DFT results

Formula, System, Functional, Result
gaseous SnMe(OH)2⁻, "singlet, anion of: dihydroxo(methyl)tin", ωB97X-D3(BJ), zero-point energy 1.641 eV
gaseous CrOBr3, name: tribromooxochromium, ωB97X-D3(BJ), zero-point energy 0.181 eV; lowest harmonic vibrational wavenumber 47 cm⁻¹; max. harmonic vib. freq. 1184 cm⁻¹
gaseous AlOBr, name: bromooxoaluminium, ωB97X-D3(BJ), zero-point energy 0.117 eV
gaseous In(SH)3⁺, "doublet, cation of: tris(sulfanyl)indium", ωB97X-D3(BJ), zero-point energy 0.774 eV; lowest harmonic vibrational wavenumber 61 cm⁻¹; max. harmonic vib. freq. 2728 cm⁻¹
gaseous VCl3(NCO)⁻, "triplet, anion of: trichloro(isocyanato)vanadium", ωB97X-D3(BJ), zero-point energy 0.459 eV; lowest harmonic vibrational wavenumber 33 cm⁻¹; max. harmonic vib. freq. 2334 cm⁻¹
gaseous RhCp(CO)(NCMe)⁻, "doublet, rearranged, anion of: (acetonitrile)(carbonyl)(cyclopentadienyl)rhodium", ωB97X-D3(BJ), zero-point energy 3.730 eV
gaseous ClNO⁺, "doublet, in loosely held pieces, cation of: nitrosyl chloride", ωB97X-D3(BJ), zero-point energy 0.177 eV
gaseous CrI3⁺, "quintet, rearranged, cation of: chromium triiodide", ωB97X-D3(BJ), zero-point energy 0.058 eV
gaseous GeH2Cl⁻, "singlet, anion of: chlorogermyl radical", ωB97X-D3(BJ), zero-point energy 0.382 eV
gaseous ZrF4, name: zirconium tetrafluoride, ωB97X-D3(BJ), zero-point energy 0.221 eV; lowest harmonic vibrational wavenumber 161 cm⁻¹; max. harmonic vib. freq. 682 cm⁻¹
gaseous AuI2⁻, "singlet, anion of: gold diiodide", ωB97X-D3(BJ), zero-point energy 0.030 eV
gaseous CaMe, name: methylcalcium, ωB97X-D3(BJ), zero-point energy 0.889 eV; lowest harmonic vibrational wavenumber 365 cm⁻¹; max. harmonic vib. freq. 3055 cm⁻¹
gaseous SbHMe2, name: hydridodimethylantimony, ωB97X-D3(BJ), zero-point energy 2.183 eV
gaseous VCl3(NHMe), name: trichloro(methylamido)vanadium, ωB97X-D3(BJ), zero-point energy 1.593 eV
gaseous AlH2(NH3)⁺, "singlet, cation of: amminedihydridoaluminium", ωB97X-D3(BJ), zero-point energy 1.433 eV; lowest harmonic vibrational wavenumber 46 cm⁻¹; max. harmonic vib. freq. 3530 cm⁻¹
gaseous Se(SiMe3)2⁺, "doublet, cation of: bis(trimethylsilyl)selenium", ωB97X-D3(BJ), zero-point energy 6.142 eV